magnesium metavanadate (space group C2/m), point defect Ne_i⁰, pure-element reservoirs, 54-atom supercell by LDA (remark: doubtful: it includes the strain energy of another functional's geometry) → ΔEf 0.04 eV
Sn5Mg (space group P-62m), point defect Sn_Mg⁰, Mg-rich environment, 36 atoms per supercell by PBEsol → ΔEf 0.31 eV
Sn3Pb3Se2Te4 (space group Cm), point defect v_Pb⁰ (site 1 of 3), pure-element reservoirs, 36-atom supercell by PET-OMAD-S (machine-learned potential) → ΔEf 0.99 eV
Sn3Au8Ca3 (space group P-1), point defect v_Ca⁰ (next to 11 Au and 5 Sn), pure-element reservoirs, 28-atom supercell by SevenNet-l3i5 (machine-learned potential) → ΔEf 2.63 eV
Ca2Ag (space group I4/mcm), neutral Ca vacancy, 24-atom cell, Ag-rich by MACE-MPA-0 (machine-learned potential) → ΔEf 0.89 eV
Te2Se (space group R3m), point defect Se_Te⁰ (3-fold site), Te-rich environment, 48 atoms per supercell by TM (remark: doubtful: it includes the strain energy of another functional's geometry) → ΔEf -0.10 eV
Ni7Cr (space group Fm-3m), point defect v_Cr⁰, Ni-rich environment, 32 atoms per supercell by r2SCAN (remark: doubtful) → ΔEf 1.42 eV
Cu2YBaGe2 (space group P-3m1), point defect v_Ba⁰, pure-element reservoirs, 24-atom supercell by r2SCAN → ΔEf 3.42 eV
Bi2RhTi4 (space group C2/c), point defect Bi_Rh⁰, pure-element reservoirs, 28-atom supercell by TM (remark: doubtful: it includes the strain energy of another functional's geometry) → ΔEf 2.28 eV
Zn2Mg2Sr (space group I4/mmm), point defect v_Zn⁰, pure-element reservoirs, 25-atom supercell by SevenNet-0 (machine-learned potential) → ΔEf 0.65 eV
Mg4SrBa3 (space group P4/mmm), point defect v_Ba⁰ (14-fold site), pure-element reservoirs, 32-atom supercell by PBEsol → ΔEf 1.49 eV
SnGaY2Ge (space group P2_1/m), point defect v_Y⁰, pure-element reservoirs, 30-atom supercell by PBEsol → ΔEf 3.74 eV
Al6InYN8 (space group Pm), point defect v_N⁰ (site 2 of 8), pure-element reservoirs, 32-atom supercell by optB86b-vdW (remark: doubtful: it includes the strain energy of another functional's geometry) → ΔEf 5.46 eV
Pt5Au4 (space group I4/mmm), neutral Pt-on-Au antisite, 27-atom cell, Pt-rich by r2SCAN → ΔEf 0.20 eV
ReZnBa2O6 (space group Fm-3m), point defect v_Re⁰, pure-element reservoirs, 40-atom supercell by r2SCAN+rVV10 → ΔEf 9.02 eV
CoLaPoO6 (space group P312), point defect He_i⁰, pure-element reservoirs, 27-atom supercell by HSE06 (remark: doubtful: it includes the strain energy of another functional's geometry) → ΔEf 0.75 eV
Cu2Sc6O (space group P2_1/c), point defect v_O⁰, pure-element reservoirs, 36-atom supercell by MACE-MPA-0 (machine-learned potential) (remark: doubtful) → ΔEf 6.62 eV
Mo2S3Te (space group P2/m), point defect v_S⁰ (site 3 of 3), pure-element reservoirs, 24-atom supercell by SCAN+rVV10 (remark: doubtful: it includes the strain energy of another functional's geometry) → ΔEf 3.26 eV
Al9Y2La (space group C2/m), point defect v_Al⁰ (site 3 of 3), pure-element reservoirs, 36-atom supercell by PBEsol → ΔEf 1.40 eV
LaF2I (space group R-3m), point defect v_I⁰, pure-element reservoirs, 32-atom supercell by LDA (remark: doubtful: it includes the strain energy of another functional's geometry) → ΔEf 4.09 eV
GaBP2 (space group Pmc21), neutral B-on-Ga antisite, 32-atom cell, from the pure elements by PBEsol+D3 (remark: doubtful: it includes the strain energy of another functional's geometry) → ΔEf 0.49 eV
Al7Ni4Co3 (space group Pm), point defect v_Co⁰ (site 2 of 3), pure-element reservoirs, 28-atom supercell by MACE-MPA-0 (machine-learned potential) → ΔEf 1.07 eV
Mo2WTaS8 (space group Pm), point defect v_S⁰ (site 5 of 8), pure-element reservoirs, 24-atom supercell by PET-OMAD-S (machine-learned potential) (remark: doubtful: it includes the strain energy of another functional's geometry) → ΔEf 3.30 eV
ZrPS (space group C2/m), point defect N_i⁰, pure-element reservoirs, 30-atom supercell by LDA (remark: doubtful: it includes the strain energy of another functional's geometry) → ΔEf -0.53 eV